First-principles data

| formula | system | theory | remark | trap energy ET − EV for the +5/+1 transition, with respect to the a-In₃GaZn₂O₈ valence band [eV] |
|---|---|---|---|---|
| N-decorated O vacancy near the interface of amorphous HfO₂ on amorphous In₃GaZn₂O₈ | at a depth of 0.5 Å in amorphous In₃GaZn₂O₈ from interface 2 | HSE06 hybrid DFT | one site in one model; the glass itself may hold the carrier; the defect moves or rebonds away from this site; this method missed its lab check | 1.51 |